First-principles data

When BaTlSb(10-10) surface (P63mc, #186) (12.6-Å-thick slab) is calculated with DFT-PBEsol, the conduction band minimum below the vacuum level is 2.92 eV.
When barium hexafluorosilicate(110) surface (Fm-3m, #225) (12.1-Å-thick slab) is calculated with r2SCAN-L, the conduction band minimum below the vacuum level is 1.92 eV.
When tellurium replacing selenium in a sheet of ordered NiSe0.5S1.5 (1 out of 6) is calculated with DFT (r2SCAN) (remark: doubtful), the conduction band minimum below the vacuum level is 5.13 eV.
We ran SCAN on AgBr3(11-20) surface (R-3m, #166) (8.4-Å-thick slab) and found that its conduction band minimum below the vacuum level is 5.44 eV.